Simulation summary

| crystal | symmetry | theory | result |
|---|---|---|---|
| HgMnS2 | P-4m2 | r2SCAN+rVV10 | calculated VBM–CBM gap 1.14 eV |
| marcasite-type ruthenium diantimonide | - | r2SCAN, quasi-harmonic to first order | r²SCAN orientation-averaged coefficient of linear thermal expansion at 300 K 7.3 ppm/°C; average linear thermal expansion coefficient from 300 to 1000 K calculated with r2SCAN 7.6 ppm/°C; average Grüneisen parameter at 300 K (r2SCAN) 1.46 |
| YRhH4 | Cmcm | r2SCAN | V/N 9.1 Å³ per atom |
| K2Se3 | Cmc21 | r2SCAN | electronic dielectric constant 5.75 |